{"formula": "TaWS2Se2", "sg": "P-6m2", "case": "neutral S-on-Se antisite, 24-atom cell", "xc": "PBE+D3(BJ)", "average outward relaxation of the first-neighbor shell around the defect [Å]": -0.021, "max. displacement of host atoms [Å]": 0.021}
{"formula": "RuPdSi₄", "sg": "R3̄m", "case": "neutral Hᵢ center, 24-atom supercell, referenced to the pure elements", "xc": "LAK", "remark": "doubtful: it includes the strain energy of another functional's geometry", "defect formation enthalpy ΔH_f [eV]": 0.1}
{"formula": "η2-AlCu", "case": "neutral V_Al center (next to 6 Al and 6 Cu), 30-site supercell", "xc": "DFT (PBEsol)", "density of states within about 0.4 eV of the Fermi energy [states/eV per atom]": 0.236}
{"formula": "Ga₂AlSbAs₂", "sg": "Cm", "xc": "PET-OMAD-S (machine-learned potential)", "G_H [GPa]": 33.81, "Hill Young's modulus E_H [GPa]": 85.18, "largest normal-mode wavenumber at the simulation cell's Brillouin-zone center [cm-1]": 339.8, "mixing enthalpy with respect to Cm Ga₂AlSb₃ and Cm Ga₂AlAs₃ [meV atom⁻¹]": 12.44}
{"formula": "Co2GeSi", "sg": "P21", "case": "neutral Si-on-Co antisite (next to 6 Co, 3 Ge and 4 Si), 32-atom cell, from the pure elements", "xc": "DFT (PBE)", "remark": "doubtful: it includes the strain energy of another functional's geometry", "defect formation enthalpy ΔH_f [eV]": 3.5}
{"formula": "elemental tin (Sn)", "sg": "P6₃/mmc", "case": "(0001) slab, H-capped slab of thickness 15.3 Å", "xc": "PBE+D3(BJ)", "remark": "doubtful", "density of states within about 0.2 eV of the Fermi energy [states/eV per atom]": 0.024}
{"formula": "AgAlSeTe", "sg": "Cc", "case": "(0 1 0) slab, 13.2 Å thick film", "xc": "HSE06@PBE", "electron affinity χ [eV]": 3.7}
{"formula": "TaMoS4", "sg": "P-6m2", "case": "Sb substituting for Ta, 8.33% Sb", "xc": "DFT-LDA", "density of states within about 0.4 eV of the Fermi energy [states/eV per atom]": 0.253}
{"formula": "Cs₂TeSeO₈", "sg": "I4̄m2", "xc": "PBE+D3(BJ)", "remark": "doubtful: it includes the strain energy of another functional's geometry", "E_f [eV per atom]": -0.9}
{"formula": "B27 titanium monosilicide", "case": "(0 0 1) slab, 7.5 Å thick film", "xc": "DFT (PBE)", "average nearest-neighbor distance [Å]": 2.461, "film thickness (nucleus to nucleus) [Å]": 6.626, "smallest interatomic separation [Å]": 2.371}
{"formula": "elpasolite Rb₂NaScF₆", "xc": "DFT (PBEsol)", "E_f [eV per atom]": -3.3}
{"formula": "VMoPt₄", "sg": "C2/m", "case": "(1 0 0) slab, 12.6 Å thick film", "xc": "MACE-MPA-0 (machine-learned potential)", "specific surface energy [J m⁻²]": 2.1}
{"formula": "Zr₂TaCo₂Si₃", "sg": "Cmc2₁", "case": "neutral V_Ta center, 48-atom supercell, referenced to the pure elements", "xc": "DFT (PBEsol)", "defect formation enthalpy ΔH_f [eV]": 3.5}
{"formula": "Mo4S5Se3", "sg": "Pm", "case": "neutral Se-on-S antisite (site 1 of 5), 24-atom cell, from the pure elements", "xc": "PET-MAD-S 1.6+D3(BJ) (machine-learned potential)", "defect formation enthalpy ΔH_f [eV]": 0.5}
{"formula": "scandium monogermanide (ScGe)", "sg": "Cmcm", "xc": "DFT (PBE)", "cell volume per atom [A^3/atom]": 19}
{"formula": "zinc-blende gallium mononitride", "case": "(1 1 0) slab, 6.4 Å thick film", "xc": "PBE0@PBE", "calculated band-gap energy [eV]": 3.3, "lab value": "bulk GaN (zincblende, F-43m): band gap = 3.23 eV (direct, modulated photoreflectance)"}